Calculated properties

## clean monoclinic HfO₂(001) slab, C atom (bonded to 3 H and Si; one of 3 alike) of intact adsorbed SiMe3(NMe2), coverage 0.95 × 10¹⁴ cm⁻²
HSE06 ΔSCF on r2SCAN+rVV10 geometries results
remark: not checked against measurements; the surface is metastable, as it has a lower form; a bond of the surface opens
core-level C 1s binding-energy shift (relative to C bonded to 3 H and Si in gaseous SiMe3(NMe2)): 0.03 eV

## α-cristobalite SiO2(101) with 4.9 single silanols per nm², C atom (in C4H11N2, which has no bond to the surface; bonded to 3 H and N; one of 2 alike) of reacted N,N'-dimethylacetamidine (turned into C4H11N2 (with H from the slab, with no bond to the surface)), coverage 0.61 per nm²
HSE06 ΔSCF on r2SCAN+rVV10 geometries results
remark: not checked against measurements; other products may be lower
core-level C 1s binding-energy shift (relative to C bonded to 3 H and N in gaseous HMe-amd, a mean over 2 such atoms): 0.91 eV

## uncovered (111) face of iridium, C atom (bonded to 2 H, N and C; C-N 1.47 Å, C-C 1.52 Å; one of 3 alike) of intact adsorbed Zr(NEtMe)4, coverage 0.63 × 10¹⁴ cm⁻²
RPBE ΔSCF on r2SCAN+rVV10 geometries results
remark: not checked against measurements
core-level C 1s binding-energy shift (relative to C bonded to 2 H, N and C in gaseous Zr(NEtMe)4, after adding the adsorbate-free surface's work function): -0.69 eV

## bare monoclinic ZrO2(-111), C atom (bonded to 3 H and N; C-N 1.45 Å) of intact adsorbed Ti(NMe2)4, coverage 0.75 per nm²
HSE06 ΔSCF on r2SCAN+rVV10 geometries results
remark: not checked against measurements
core-level C 1s binding-energy shift (relative to C bonded to 3 H and N in gaseous Ti(NMe2)4, a mean over 8 such atoms): -0.15 eV

## hydroxyl-covered α-Al₂O₃(1-102) bearing 4.1 bridging and 4.1 terminal OH per nm², C atom (in C2H6Al; bonded to 3 H and Al) of reacted AlMe3 (split into C2H6Al (on Al and O) and CH3 (on Al)), coverage 0.82 × 10¹⁴ cm⁻²
PBEsol ΔSCF on r2SCAN+rVV10 geometries results
remark: not checked against measurements; other products may be lower
core-level C 1s binding-energy shift (relative to C bonded to 3 H and Al in gaseous AlMe3): -1.01 eV

## 1 ML H(fcc)/Ru(0001), C atom (bonded to 3 H, and to Ru of the surface) of intact adsorbed CH3, coverage 0.99 × 10¹⁴ cm⁻²
r2SCAN ΔSCF on r2SCAN+rVV10 geometries results
remark: not checked against measurements; at best metastable, as a reacted form is lower
core-level C 1s binding-energy shift (relative to C bonded to 4 H in gaseous CH4, after adding the adsorbate-free surface's work function): -3.15 eV
initial-state part of the C 1s shift (relative to C bonded to 4 H in gaseous CH4, after adding the adsorbate-free surface's work function): 0.99 eV
final-state (screening) part of the C 1s shift (relative to C bonded to 4 H in gaseous CH4, after adding the adsorbate-free surface's work function): -4.14 eV